dissociation of adsorbed AlCl3 into adsorbed AlCl2 and Cl on the F-covered, Al-terminated Al3Ta(110) surface (15.1 F nm⁻²), periodic surface cell of 1.4 square nanometres by harmonic transition-state theory on optB88-vdW//rev-vdW-DF2 (remark: the same calculation in rev-vdW-DF2 missed its lab check on clean surfaces' barriers; the surface itself rearranges; counts from the reactant's rearranged layer; the search may have missed a lower arrangement of the layer; may include a further rebuilding of the surface; any barrier to entering the layer is left out; may be too fast, as any rise to the separated fragments isn't counted) → log10(s$_{r}$) at 300 °C, with s$_{r}$ the reactive sticking coefficient without blocking by the layer 0.0
wurtzite GaN [P63mc], Nb on Ga's site, charge +1, spin 1/2, about C1 symmetry, nucleus: Ga with 4 N at 1.93 to 1.96 Å, 3.28 Å from the atom with the most spin, the lower in isotropic coupling's size of 2 such by hybrid DFT (HSE06) → ⁶⁹Ga quadrupole coupling constant 10.4 MHz, asymmetry parameter of the electric-field-gradient (EFG) tensor 0.61, spin-up minus spin-down electron count in the atom's Voronoi cell 0.009 electrons, s-projected spin magnetization within the atom's PAW sphere 0.004 electrons, p-orbital spin population in the atom's PAW sphere 0.005 electrons, integrated d spin density inside the atomic PAW sphere 0.001 electrons
elementary step SiH$_{3}$N(CH$_{3}$)$_{2}$* ⟶ N(CH$_{3}$)$_{2}$* + SiH$_{3}$* on NbSi$_{2}$(10$\bar{1}$2) (Si termination) precovered with 3.9 CH$_{3}$O/nm², slab area 1.53 × 10⁻¹⁴ cm² per cell by RPBE//rev-vdW-DF2 (remark: only an estimate, as no saddle converged; further bonds break past the saddle) → transition-state energy referenced to the vapor-phase reactant 0.31 eV, transition-state destabilisation relative to the clean surface, both energies referenced to the gas (positive = less stable) 0.52 eV
intermediate in the aqueous cleavage of the Si-N bond of Si(NHSiH3)(OH)2-NHSiH3 (a cluster model of silicon nitride) by HF with HCl, 3 further explicit waters, etchant at 1 mol/L, its parts already together, associative path; at this point: adduct by B3LYP-D4/C-PCM → Si(central)–N(leaving) bond length 2.020 Å, length of the new Si-F bond 1.705 Å, angle of the new bond relative to the bond to the leaving group 177 deg
amorphous Ga-Zn oxide (Ga:Zn = 2:1), O atom (bonded to 2 Ga and 1 Zn at 1.83 to 1.91 Å), defect-free, quenched sample 6 by HSE06 on r2SCAN geometries (remark: such values missed their lab check; a learned potential made the glass) → ¹⁷O NMR quadrupolar coupling parameter C_Q 5.64 MHz
zinc-blende CdTe [F-43m], Pb on Cd's site, net spin 1 μB at charge +1 and 0 μB at charge 0 by hybrid DFT (HSE06) → transition level ε(0/+1) measured from the VBM 0.45 eV, transition level ε(0/+1) measured down from the CBM 1.06 eV
8-formula-unit perovskite BaZrO$_{3}$ cell containing 1 Al in place of Zr and 1 H on interstitial sites, most stable configuration found, fully relaxed, P1 symmetry, pseudocubic a ≤ b ≤ c by DFT-LDA (remark: not checked against measurements; functionals disagree on whether it's polar; the cell is polar, so this may be a frozen ferroelectric's response; includes local shifts around the defects) → ionic polarization P$_{ion}$ (nominal charges) 1.5 μC/cm2
zincite (zinc(II) oxide), Ag dopant on a Zn site neighboring a Zn vacancy, charge 0, spin 1/2, about Cs symmetry, nucleus: O with 4 Zn at 1.97 to 1.98 Å, 2.98 Å from the atom with the most spin, mean of 2 alike by DD-PBE0 on HSE06 geometries → ¹⁷O Fermi contact term -3.78 MHz, axial component of the ¹⁷O hyperfine tensor, (A∥ − A$_{iso}$)/2 -5.64 MHz, oxygen-17 quadrupole coupling constant (QCC) -0.47 MHz, spin-up minus spin-down electron count in the atom's Voronoi cell 0.030 electrons
F-terminated α-Al$_{2}$O$_{3}$(0001) with a bridging F coverage of 15.3 nm⁻², surface Al atom (bonded to 2 F and 3 O, and to C of the adsorbate; 0.8 Å below the adsorbate-free surface's top heavy atom) beside reacted CH2 (turned into CH2F (with F from the slab, on Al)), areal coverage of 0.73 per square nanometer by r2SCAN+rVV10 (remark: other products may be lower) → d$_{min}$(Al–F) 1.76 Å, largest bonded Al–F distance 1.79 Å, d$_{min}$(Al–O) 1.93 Å, largest bonded Al–O distance 1.99 Å, surface–adsorbate Al–C bond length 2.07 Å
SiO$_{2}$/GaN (polar faces), Si atom (bonded to 2 O at 1.64 to 1.67 Å, 1 N at 1.79 Å and 1 Ga at 2.48 Å; 1.4 Å from the defect's centre; 1.1 Å into the amorphous SiO2 from the interface at the N face (000-1) of GaN) at an O vacancy (charge 0; 1.7 Å into the amorphous SiO2 from the interface at the N face (000-1) of GaN) in a stack by HSE06 ΔSCF (remark: atoms' shifts narrowly missed their lab check; one small model of the interface; the frozen core made Si's shifts 12% too large in test molecules) → ΔBE(Si 2p) vs. the interior mean of defect-free amorphous SiO$_{2}$ -1.04 eV
trimolybdenum silicide [Pm$\bar{3}$n], vacancy-assisted K migration, on the Mo sublattice, in a pair with one Mo vacancy by RPBE on r2SCAN geometries (remark: not checked against measurements; activation energies built on it missed their lab check) → migration barrier E$_{m}$ (∥ [010]) 4.08 eV, upper limit on the migration energy for diffusion in all three dimensions 4.58 eV, energy of the highest solute–vacancy exchange transition state above the lowest-energy solute–vacancy pair 4.08 eV
Ir(111), with a quarter layer of O in fcc hollows (2×2), band of the bend of CH bonded to two C, Ir and Pt (the 3rd highest in wavenumber of 4 such; one mode per cell) at the reacting site after the step Pt(MeCp)Me3 → C9H15Pt* + H* (Pt(MeCp)Me3 dissociates at a C-H bond of the ring's methyl), 1.0 nm² cell by DFT (PBEsol) (remark: such values missed their lab check in r2SCAN+rVV10; the product may have lower forms) → harmonic vibrational frequency 895 cm^-1
Ir self-diffusion along the coincidence interface of Ir(111) with O-terminated α-quartz SiO2(0001), matched at 13:4 surface cells, rotated by 13.9°, SiO2 strained by -0.4% and -0.4% by RPBE (remark: the same calculation in r2SCAN missed its lab check; an idealized interface; metastable, as the host can rebuild around the defect) → E$_{m}$ of the Ir vacancy along [$\bar{1}$01] 2.00 eV, E$_{m}$ of the Ir vacancy along [1$\bar{2}$1] 2.00 eV, E$_{m}$(Ir_i) along [$\bar{1}$01], self-interstitial 2.09 eV, E$_{m}$(Ir_i) along [1$\bar{2}$1], self-interstitial 2.09 eV
aqueous reaction of HF with WO$_{2}$(OH)-NHWO$_{2}$OH (a model cluster for the oxidised surface of tungsten nitride) that breaks the W–N bond, 3 additional explicit water molecules, 1 M etchant, pathway in which the metal first binds the incoming group by r2SCAN-D4/SMD//B3LYP-D4 (remark: this method missed its lab check; the change with temperature is unreliable; the metal has fewer neighbors than in many solids, so may react far more easily than its film; the metal may hold too few waters; ωB97M-V's barriers on metals are below measured ones; forms with a further bridge, which can be much lower, were left out) → log10 k (Eyring, per bond, k in s⁻¹, 80 °C, 1 M etchant) 11.5
wurtzite AlN [P63mc], Ru on Al's site, charge -1, spin 1, about C3v symmetry, nucleus: Al with 4 N at 1.85 to 1.92 Å, 2.92 Å from the atom with the most spin, mean of 3 alike by hybrid DFT (HSE06) (remark: the ground state is unsure; the isotropic part lacks core polarization) → a$_{iso}$(²⁷Al) -0.94 MHz, axial part b of the aluminum-27 hyperfine interaction (A∥ = A$_{iso}$ + 2b) 0.75 MHz
oxygen vacancy near the a-HfO$_{2}$/a-SiO$_{2}$ interface (model 2), 1.8 Å into the amorphous HfO2 from interface 1, total charge 0, reaction: among the atoms of the O vacancy + H2, a step that breaks Hf-O, Hf-O, Hf-H, Hf-H, Hf-O and Hf-O and forms Hf-H, Hf-H, Hf-O and Hf-H by r2SCAN+rVV10 (remark: one path at one site in one model; not checked against measurements) → initial-state energy relative to the isolated neutral site and gas-phase H$_{2}$ -1.14 eV, energy of the final state with respect to the neutral site plus free H$_{2}$ -1.88 eV
reactant adduct Al(N(CH$_{3}$)$_{2}$)3···NH$_{2}$ of the gas-phase abstraction leading to Al(CH$_{3}$NCH$_{2}$)(N(CH$_{3}$)$_{2}$)2 + NH$_{3}$, total electron spin 1/2 by ωB97X-D3(BJ) → relative entropy at 298 K and 1 bar (vs. separated reactants) -133.5 J/(mol K), length of the additional Al-N bond between the two reactants 1.80 Å, Mayer bond order for the additional inter-reactant Al-N bond 1.11, net Hirshfeld charge on the first reactant moiety 0.25 e, net spin population (α − β) on the first reactant moiety 1.00
clean Cu(111) surface, I atom (in BI; bonded to B) of reacted BI3 (split into BI (on Cu) and 2 × I (on Cu)), areal coverage of 1.14 per square nanometer by r2SCAN+rVV10 (remark: other products may be lower) → I–B bond length 2.10 Å, z − z(top heavy atom of the adsorbate-free surface) 3.5 Å
HfO2/SiO2 on Si0.5Ge0.5(001) strained to Si, O atom (bonded to 4 Hf at 2.09 to 2.49 Å; 4.8 Å into the amorphous HfO2 from the SiO2/HfO2 interface nearest the channel's lower face) in a stack by r2SCAN ΔSCF on HSE06 geometries (remark: atoms' shifts narrowly missed their lab check; one small model of the interface; the alloy is an ordered stand-in; a final state kept from drawing electrons into an empty level; includes this model's interface dipole) → O 1s binding energy minus its mean inside the amorphous SiO$_{2}$ on the top side of the channel -0.89 eV
zinc-blende gallium(III) phosphide [F$\bar{4}$3m], Ru dopant on a Ga site, most stable geometry for each charge state by hybrid DFT (HSE06) (remark: not checked against measurements) → transition level ε(0/+1) measured from the VBM 0.86 eV, d(E$_{T}$ − E$_{V}$)/dp, +1/0 level -6 meV/GPa, d[E$_{C}$ − ε(+1/0)]/dP -14 meV/GPa
gaseous SiMe2Br, name: bromodimethylsilicon by binary-encounter-Bethe (BEB) theory on G0W0 levels//ωB97X-D3(BJ) (remark: not checked against measurements) → ionization rate constant K$_{iz}$ for Maxwellian electrons at T$_{e}$ = 2 eV 5.7e-16 m³/s, ionization rate constant K$_{iz}$ for Maxwellian electrons at T$_{e}$ = 3 eV 4e-15 m³/s, ionization rate constant K$_{iz}$ for Maxwellian electrons at T$_{e}$ = 5 eV 2.4e-14 m³/s, ionization rate constant K$_{iz}$ for Maxwellian electrons at T$_{e}$ = 10 eV 1.1e-13 m³/s
W(110) with a (2×1) half-layer of O in threefold hollows, band of the antisymmetric C-H stretch of CH3 bonded to N (3 modes per cell) at the reacting site after the step SiMe3(NMe2) → SiMe3* + NMe2*, computational cell 1.1 nm² in area by DFT (PBEsol) (remark: not checked against measurements; the product may have lower forms) → infrared intensity per cell for polarization perpendicular to the surface 6.2 km/mol
polar orthorhombic ZrO$_{2}$ (space group 29) with cation-site Nd at 6.25% and compensating O vacancies on 1.56% of the O sublattice, in-plane lattice fixed to the polar phase's (111) plane at -2% biaxial strain, most stable orientation of this phase, one Zr$_{30}$Nd$_{2}$O$_{63}$ special quasirandom structure by DFT-LDA (remark: not checked against measurements) → total energy relative to the ferroelectric orthorhombic (Pca2_1) film 0.2 meV per formula unit
aqueous Cd-Se scission with HBr as the etching species (Cd(OH)(H$_{2}$O)$_{2}$-SeH cluster for CdSe), pathway with the new ligand coordinating to the metal first, 3 additional explicit waters, preformed etchant complex at 1 mol/L by B3LYP-D4/C-PCM (remark: this method missed its lab check; the metal has fewer neighbors than in many solids, so may react far more easily than its film; the metal may hold too few waters; ωB97M-V's barriers on metals are below measured ones) → rise in G at 25 °C evaluated between the same two points as the ωB97M-V barrier 60.8 kJ mol⁻¹
interstitial Mg in amorphous ZrSiO$_{4}$, ε$_{F}$ = E$_{g}$/2, referenced to the VBM by DD-PBE0 on r2SCAN geometries (remark: not checked against measurements; a learned potential made the glass) → most stable charge state 2 e
hexagonal boron nitride, Mg dopant on a B site, at the measured lattice, charge +1, spin 1, about C3v symmetry, nucleus: N with 3 B at 1.44 to 1.45 Å, 2.42 Å from the atom with the most spin, mean of 6 alike by hybrid DFT (HSE06) → p-orbital spin population in the atom's PAW sphere 0.029 electrons
gas-phase reaction MoO2(acac)2 + cyclo[NHSiH2NHSiH2] → MoO2(NHSiH2NHSiH2OC(CH3)(CHC(O)(CH3)))(acac), second reactant: a molecular model of a silazane ring of two Si; surface modeled: silicon nitride; acac: acetylacetonate by PBE0-D3(BJ)//ωB97X-D3(BJ) (remark: not checked against measurements; a structure keeps a stray imaginary mode) → reaction enthalpy ΔH$_{r}$ (298 K) -73.5 kJ mol⁻¹
amorphous Ga2O3, O atom (bonded to 3 Ga; 2.67 Å from the defect) at an O vacancy holding one H (charge -1; as H on metal; the missing O was bonded to 3 Ga; nearest metals Ga at 1.4 Å, Ga at 1.5 Å, Ga at 2.6 Å, Ga at 2.8 Å and Ga at 3.4 Å) by DFT (r2SCAN) (remark: not checked against measurements; a learned potential made the glass; the structure isn't a minimum in HSE06; metals trap two of the electrons; without the cell's charged background, about 0.2 eV higher per unit of positive charge; with the core hole its sign may differ) → initial-state chemical shift of the O 1s binding energy from its mean in the defect-free film -0.25 eV, initial-state O 1s core-level shift (CLS) from the same atom's binding energy in the pristine structure -0.09 eV
hydroxylated monoclinic HfO$_{2}$($\bar{1}$11) surface (2.3 terminal OH/nm², 2.3 bridging OH/nm²), surface Hf atom (bonded to 6 O, and to N of the adsorbate; 1.5 Å below the adsorbate-free surface's top heavy atom; one of 2 alike) beside the adsorbed product of the step O-H* + Ta(NtBu)(NEt2)3 → O-Ta(NtBu)(NEt2)2* + HNEt2, areal coverage of 0.76 per square nanometer by PBEsol ΔSCF on r2SCAN+rVV10 geometries (remark: its lab check passed, but had no case like this; its calibration, in a metal, may not carry over; the product may have lower forms; less sure for a transition metal in a compound) → BE(Hf 4f7/2) relative to E$_{vac}$ of the surface prior to adsorption (single-line experimental calibration) 20.84 eV
gallium(III) arsenide [F$\bar{4}$3m], lattice As atom given an initial recoil energy, 4-fold coordinated by Ga, 144 atoms in the cell, 0 K, knock-on direction ≈3° from [110] and 33° from an outward bond vector, As atom 4.0 Å ahead and 0.2 Å off that line by r2SCAN molecular dynamics → maximum displacement of the primary knock-on atom after a recoil of 15.7 eV 3.51 Å
HfZrO4 [Pc], Al on Zr's site next to Ta on Hf's site, polar orthorhombic phase, Hf and Zr in alternate (001) planes, charge +1, spin 1/2, about C1 symmetry, nucleus: O with 1 Ta at 2.04 Å and 2 Zr at 2.04 to 2.33 Å, 2.67 Å from the atom with the most spin by DD-PBE0 on HSE06 geometries (remark: a lower, rearranged state exists) → ¹⁷O Fermi contact term -8.75 MHz, axial component of the ¹⁷O hyperfine tensor, (A∥ − A$_{iso}$)/2 -9.25 MHz, oxygen-17 quadrupole coupling constant (QCC) 2.29 MHz, spin-up minus spin-down electron count in the atom's Voronoi cell 0.052 electrons
ordered Ga$_{0.75}$Al$_{0.25}$P [P$\bar{4}$3m], Br dopant on a P site, alloy with an ordered atomic arrangement by hybrid DFT (HSE06) (remark: a further charge may be stable) → maximum stable charge state 2 e, lowest stable defect charge state 0.00 e